HSE06 ΔSCF on r2SCAN geometries run on 2H-WSe2 (P63/mmc), O on Se's site next to O on Se's site, 2H polytype, at the measured lattice, charge 0, atom: Se with 3 W at 2.52 to 2.55 Å and 1 O at 3.23 Å, 3.2 Å from the defect (remark: such values missed their lab check, which had only other elements) finished: binding-energy shift of the Se 3d photoemission peak from its position in the defect-free material = 0.05 eV
PBEsol ΔSCF on r2SCAN geometries run on diamond cubic Si (Fd-3m), Se on Si's site next to Zn on Si's site, charge 0, atom: Se with 3 Si at 2.45 Å and 1 Zn at 2.63 Å, part of the defect (remark: such values missed their lab check, which had only other elements; one k-point can split like atoms by about 0.3 eV; less sure, as charge may have moved towards the hole) finished: Se 3d core-level binding energy shift relative to substitutional Se on the Si site in charge state 0 = 0.36 eV